formula	symmetry	system	functional	result
Ni2GeO4	Fd-3m	at 8 GPa	rigid-ion Morse (force field)	lowest optical phonon at the zone centre (negative if imaginary) 175.3 cm⁻¹
Sc2In2GaN5	R3m	-	PET-OMAD-S+D3(BJ) (machine-learned potential)	elastic constant C44 90.46 GPa; Poisson's ratio (Hill average) 0.285; longitudinal speed of sound in a polycrystal 7.029 km/s; transverse speed of sound in a polycrystal 3.854 km/s; elastic Debye temperature 573.4 K
CsPbO6I	P312, #149	at a pressure of 20 GPa	revPBE0	calculated smallest direct gap 3.365 eV
Ti6InSb2	P-62m, #189	-	r2SCAN	density 6.284 g/cm³; mean distance to the nearest neighbour 2.747 Å; lattice constant a 7.265 Å; lattice constant c 3.732 Å; mean distance from the In site to its 9 nearest neighbours 2.755 Å